Calculated properties

revPBE+D3(BJ) gives chalcopyrite copper gallium selenide (-0.5% [110] uniaxial strain) a strain energy of 0.142 meV/atom and a uniaxial stress σ (positive in tension) of -0.405 GPa. rev-vdW-DF2 gives AsGaSe₂Te (No. 8) (using the SbGaSe₂Te cell parameters) (remark: doubtful: the gap is so narrow that the bands may be crossed or inverted) a computed electronic band gap of 0.04 eV. PET-MAD-S 1.6 (machine-learned potential) predicts that Al₂TaNbO₈ (No. 8) (+1% [100] uniaxial strain) has a strain energy of 0.689 meV/atom and a uniaxial stress σ (positive in tension) of 1.783 GPa. PET-MAD-S 1.6 (machine-learned potential) predicts that Au₃Ag₃Sb₂ (No. 25) (remark: doubtful: it relaxed to a cell whose proportions differ from the given one's by over 8%) has a V/N of 20.2 A^3/atom.